First-principles data

Pd5In6 [C2/m], neutral Pd monovacancy (site 2 of 3), 33-atom cell, Pd-rich
functional: DFT (PBEsol)
E_form: 1.1 eV

MgNiF5 [C2/c], neutral O at an interstitial site, 28-atom cell, from the pure elements
functional: HSE06 hybrid DFT
remark: not the ground state; doubtful: it includes the strain energy of another functional's geometry
E_form: 2.6 eV

ScPd5In2 [I4/mmm], neutral N interstitial, 32-atom cell, from the pure elements
functional: DFT (PBEsol)
E_form: 0.9 eV

Ta3W2N5 [P-6m2], neutral Ta-on-W antisite, 40-atom cell, from the pure elements
functional: HSE06 hybrid DFT
remark: doubtful: it includes the strain energy of another functional's geometry
E_form: -3.0 eV

MgAu8Al2 [P-1], neutral Al monovacancy, 33-atom cell, from the pure elements
functional: r2SCAN meta-GGA
remark: doubtful
E_form: 1.5 eV

AgCu4In [F-43m], neutral Cu-on-Ag antisite, 24-atom cell, from the pure elements
functional: MACE-MPA-0 (machine-learned potential)
E_form: 0.3 eV

MgRh3B [Amm2], neutral Mg monovacancy, 30-atom cell, from the pure elements
functional: HSE06 hybrid DFT
remark: doubtful: it includes the strain energy of another functional's geometry
E_form: 2.7 eV

Cd3Zn3SeTe5 [P3m1], neutral Cd-on-Te antisite (site 5 of 5), 36-atom cell, from the pure elements
functional: DFT-LDA
remark: doubtful: it includes the strain energy of another functional's geometry
E_form: 2.7 eV